First-principles data

## amorphous In-Ga-Zn-O (In:Ga:Zn = 1:1:2), In atom (bonded to 6 O at 2.12 to 2.27 Å), defect-free, quenched sample 5
r2SCAN meta-GGA results
remark: such values missed their lab check, which had only other elements; a learned potential made the glass; the sign means little, as η is near 1
quadrupole coupling C_Q of ¹¹⁵In: -199 MHz
field-gradient asymmetry η: 1

## amorphous InGaZnO4 generated with a cooling rate of 270 K/ps, In atom (with a share of the trapped electrons; neighbours O at 2.10, 2.24 and 2.25 Å; nearest metal Zn at 3.02 Å; 3.65 Å from the defect) at interstitial H (charge -1; as a hydroxyl; nearest metals Zn at 2.2 Å, Zn at 2.3 Å, In at 2.5 Å, In at 2.6 Å and In at 2.7 Å)
LAK on r2SCAN geometries results
remark: such values missed their lab check, which had only other elements; a learned potential made the glass; metals trap two of the electrons, and in HSE06 such forms are almost never as stable as charge +1; includes a lasting rearrangement of the glass
quadrupole coupling C_Q of ¹¹⁵In: -368 MHz
field-gradient asymmetry η: 0.13

## amorphous In-Ga-Zn-O (In:Ga:Zn = 4:1:1), In atom (neighbours O at 2.07, 2.11, 2.13, 2.19 and 2.27 Å; nearest metal In at 3.13 Å; 3.12 Å from the defect) at interstitial H (charge +1; as a hydroxyl; nearest metals In at 2.7 Å, In at 2.8 Å, In at 2.9 Å, In at 3.0 Å and In at 3.1 Å)
r2SCAN meta-GGA results
remark: such values missed their lab check, which had only other elements; a learned potential made the glass; includes a lasting rearrangement of the glass
quadrupole coupling C_Q of ¹¹⁵In: 293 MHz
field-gradient asymmetry η: 0.65

## amorphous In-Ga-Zn-O (In:Ga:Zn = 4:2:3), In atom (with a share of the trapped electrons; neighbours O at 2.08, 2.11 and 2.13 Å; nearest metal Zn at 2.63 Å; 3.43 Å from the defect) at interstitial H (charge -1; as a hydroxyl; nearest metals Zn at 2.3 Å, Zn at 2.3 Å, Zn at 2.5 Å, In at 2.7 Å and In at 3.1 Å)
LAK on r2SCAN geometries results
remark: such values missed their lab check, which had only other elements; a learned potential made the glass; it may ionize in a larger cell; metals trap two of the electrons, and in HSE06 such forms are almost never as stable as charge +1
quadrupole coupling C_Q of ¹¹⁵In: 172 MHz
field-gradient asymmetry η: 0.89